1. monoclinic Sc₆N₅ (C2/m), Be interstitial: DFT-r2SCAN binding energy of one added Be atom -3.34 eV, volume that one added Be atom takes up 9.6 Å³, change of the cell's net moment with one Be atom added 1.21 μB
2. Zr3InN (Cmcm), (130) surface: RPBE (remark: on (130), next to In and Zr) barrier to splitting adsorbed N2 in RPBE 1.02 eV, transition-state energy for splitting N2 in RPBE -0.476 eV
3. β-NbON, neutral N vacancy, nitrogen-rich environment: DFT-r2SCAN defect formation energy 2.17 eV
4. tetragonal VNdO₄: DFT-r2SCAN depth of the self-trapped electron's level 1.10 eV, electron self-trapping energy 0.32 eV
5. tetragonal FeCaSi (P4/nmm), (001) face: DFT-r2SCAN surface energy 0.49 J/m2
6. hexagonal Pd₆LaAs₄ (P6̄m2), temperature: 1200: PET-MAD, by classical dynamics mean linear thermal expansion from 300 K to 1200 K in dynamics under a universal potential 22.0 10⁻⁶/K
7. monoclinic In₅KS₈ (C2/m): r²SCAN+rVV10 density 4.39 g/cm³, energy above competing phases -5 meV/atom, cohesive energy 3.65 eV/atom
8. hcp Y, non-spin-polarized: DFT-r2SCAN density 4.41 g/cm³, cohesive energy 4.08 eV/atom, states at Fermi level 1.822 per eV per atom; vs measured: Y (P63/mmc): density = 4469 kg/m³ (293 K), cohesive energy = 4.4 eV per atom
9. hexagonal NiTm₆Te₂ (P6̄2m): DFT-r2SCAN elongation of the equilibrium shape 1.48, flatness of the equilibrium shape 1, share of the equilibrium shape on its main form of face 60 %, mean surface energy of the equilibrium shape 0.87 J/m², formation energy of a 5 nm particle -0.600 eV per atom, sphericity of the equilibrium shape 0.92
10. tetragonal ordered CaSe₀.₅S₀.₅ (P4̄m2), (101) face: r²SCAN+rVV10 surface energy 0.68 J/m2
11. Hf2Ni2Pd (I4/mmm), slab: large: DFT-r2SCAN (remark: +3.10 eV on another face) adsorption energy of H less that of S by r2SCAN 2.26 eV
12. monoclinic Mo₂TiC₂ (C2/c): r²SCAN+rVV10 bulk modulus 250 GPa
13. Rb2SnSi3O9 (P63/m): DFT-HSE06 net moment 0.00 μB/atom
14. Dy2NiSi2 (C2/m): r²SCAN+rVV10 elongation of the equilibrium shape 1.16, flatness of the equilibrium shape 1.186, share of the equilibrium shape on its main form of face 26 %, mean surface energy of the equilibrium shape 1.54 J/m², formation energy of a 5 nm particle -0.660 eV per atom, sphericity of the equilibrium shape 0.92
15. CuAu-I Ga₀.₅Al₀.₅As: r²SCAN+rVV10 volume 22.6 Å³/atom
16. hexagonal V₂GeN (P6₃/mmc): DFT-r2SCAN net moment 0.00 μB/atom
17. tetragonal Sn₈Pd₄₀RhY₇ (I4/mmm): DFT-r2SCAN volume 17.8 Å³/atom
18. orthorhombic InCdAgSe₃ (C222₁): r²SCAN+rVV10 bulk modulus 54 GPa
19. orthorhombic CrMnTeO₆ (P2₁2₁2): r²SCAN+U+rVV10 density 4.79 g/cm³, energy above competing phases 190 meV/atom
20. triclinic Mo₃OsSc₁₇O₃₆ (P1): r²SCANh volume 11.2 Å³/atom
21. YAlSe3 (P21/c): DFT-HSE06 theoretical least direct gap 2.67 eV, theoretical band gap with spin-orbit coupling 2.60 eV
22. hexagonal IrRe (P6̄m2): DFT-r2SCAN shear modulus 222 GPa, Young's modulus 561 GPa
23. triclinic Bi₄Mg₃Sb₂ (P1̄): r²SCAN+rVV10 net moment 0.00 μB/atom
24. monoclinic CdAg₂SiSe₃S (Cm): the Wannier-Mott model (on r²SCAN's masses and permittivity) (remark: by the Wannier-Mott model) theoretical binding energy of the exciton that the optical gap counts 0.03 eV